Calculated properties

Formula & Symmetry & System & Functional & Result \\
\hline
CMg$_6$NZn$_2$ & P4/mmm, No. 123 & ε$_{biax}$ = +1.6% in the (100) plane, all other strains zero & PBE & density of states N(E) averaged over approximately E$_F$ ± 0.2 eV 0.332 states/eV per atom; energy difference ΔE with respect to the unstrained lattice 3.799 meV atom⁻¹; half-trace of the in-plane stress tensor (compression negative) 2.259 GPa \\
Cr$_2$P$_4$TaW & Amm2, No. 38 & 9 GPa & rSCAN & density of states N(E) averaged over approximately E$_F$ ± 0.2 eV 0.372 states/eV per atom \\
B$_2$CoV & I-4m2, No. 119 & 7.5 GPa & PBEsol & density of states N(E) averaged over approximately E$_F$ ± 0.2 eV 0.485 states/eV per atom \\
CoFeNi$_6$ & P4/mmm, No. 123 & - & PBEsol & density of states N(E) averaged over approximately E$_F$ ± 0.2 eV 1.286 states/eV per atom; spin polarization around the Fermi energy -75.89 %; largest atomic spin magnetic moment 2.798 Bohr magnetons \\